First-principles data

HSE predicts that a (11-20) thin film of Zr4CSb2As (~7 Å thick, outermost Sb replaced by P) has a workfunction of 3.75 eV.
DFT-LDA gives the (100) surface of Ca3Mg2Al7 in C2/m (9.2 Å film) a workfunction of 3.50 eV.
GGA-PBEsol gives a (100) thin film of WMo intermetallic (~8 Å thick, outermost Mo replaced by Nb) a workfunction of 4.11 eV.
v2-sregTM gives a (101) slab of Sc5Pd4Al intermetallic in #123 (9.7-Å-thick slab) a workfunction of 3.81 eV.
HSE predicts that a neutral titanium vacancy in a sheet of TiGeTe4 (supercell size: 36 atoms) (remark: doubtful: the run may have ended in a false, metastable or unconverged electronic or spin state) has a workfunction of 4.88 eV.
r²SCAN predicts that rock-salt YSb(001) surface (12.2-Å-thick slab) (remark: doubtful) has a workfunction of 4.06 eV.
r²SCAN gives a (001) slab of Zr2Pd2Au intermetallic in #63 (7.3-Å-thick slab) a workfunction of 3.97 eV.
HSE predicts that a (100) slab of TiCoAl intermetallic in #107 (8.5-Å-thick slab) has a workfunction of 3.83 eV.